* orthorhombic TlK2Br3 (No. 71): HSE unit-cell edge length a 4.736 Å, b lattice parameter 6.691 Å, unit cell dimension c 14.23 Å, ρ_calc 3.846 g/cc, average nearest-neighbour interatomic distance 3.336 Å, minimum distance between any two atoms 3.332 Å
* Cs2OsO2Cl4 (I4/mmm): HSE unit-cell edge length a 7.384 Å, unit cell dimension c 10.10 Å, ρ_calc 3.799 g/cc, average nearest-neighbour interatomic distance 2.447 Å, minimum distance between any two atoms 1.721 Å
* orthorhombic PdTa4 (No. 69): r²SCAN unit-cell edge length a 3.413 Å, b lattice parameter 4.548 Å, unit cell dimension c 22.32 Å, ρ_calc 15.92 g/cc, average nearest-neighbour interatomic distance 2.779 Å, minimum distance between any two atoms 2.742 Å
* monoclinic ZnHgBe2Se4 (No. 8): r²SCAN unit-cell edge length a 6.715 Å, b lattice parameter 3.878 Å, unit cell dimension c 13.15 Å, ρ_calc 5.817 g/cc, average nearest-neighbour interatomic distance 2.333 Å, avg. distance from Se to its 4 NNs 2.417 Å
* tetragonal Pd3ScCa2As4 (No. 115): r²SCAN unit-cell edge length a 4.266 Å, unit cell dimension c 10.96 Å
* tetragonal Zr3GeO8 (No. 121), rhenium-for-zirconium substitution (Re_Zr) (4-fold site), Re doping level: 8.33%: HSE unit-cell edge length a 4.989 Å, unit cell dimension c 10.43 Å, average nearest-neighbor distance at the 4-coordinate dopant site 1.961 Å, relative change in mean atomic volume -0.750 %
* AgCuHgSiSe4 (I-4), Bi substituting for Hg, 1 in 4: r²SCAN unit-cell edge length a 6.018 Å, unit cell dimension c 10.83 Å, average nearest-neighbor distance at the 4-coordinate dopant site 2.871 Å, relative change in mean atomic volume 1.796 %
* CsZnI3 (C2/m): HSE unit-cell edge length a 13.51 Å, b lattice parameter 10.96 Å, unit cell dimension c 6.411 Å, ρ_calc 4.060 g/cc, average nearest-neighbour interatomic distance 2.882 Å, lattice angle β of the conventional cell 93.47 degrees